Q: What does rev-vdW-DF2 give for an ordered monolayer of the carboxylic acid C13H26O2 (R-COOH → RCOO* + ½ H2, R = dodecyl) on bare (111)-oriented copper surface (surface density 4.55 molecules per nm², 1 in each cell) (remark: not checked against measurements)?
A: The reaction energy per molecule relative to the uncoated surface and gas-phase molecules (negative = favorable) is -1.56 eV, the grafting energy per unit area from the vapour onto the ungrafted surface (negative = favourable) is -7.1 eV/nm² and the substrate work function before coating is 5.06 eV.